Formula; Space group; System; Method; Result; experimental value
InGaSeTe; Fmmm; +0.75% biaxial strain in the (001) plane; DFT (r2SCAN); "lattice constant a 6.634 Å; lattice constant b 11.85 Å; lattice constant c 11.83 Å; density 5.590 g/cm³; mean distance to the nearest neighbour 2.712 Å; shortest distance from Ga to its first shell of neighbours 2.441 Å"; -
t-tellurium; -; -; PBE+D3(BJ); "lattice constant a 4.315 Å; lattice constant c 5.973 Å; density 6.600 g/cm³; mean distance to the nearest neighbour 2.915 Å; shortest distance from Te to its first shell of neighbours 2.915 Å; longest distance from Te to its first shell of neighbours 2.915 Å"; a = 4.45, c = 5.91 Å (hexagonal (trigonal symmetry)), density = 6.25 g/cm³ (metallic, 293 K)
WMoSe2Te2; P3m1, no. 156; -; PBE+D3(BJ); "lattice constant a 3.382 Å; lattice constant c 13.18 Å; density 8.814 g/cm³; mean distance to the nearest neighbour 2.597 Å"; -
Sr2CoBi2O6; Cmmm; -; PBE+U; "lattice constant a 5.272 Å; lattice constant b 25.18 Å; lattice constant c 5.225 Å"; -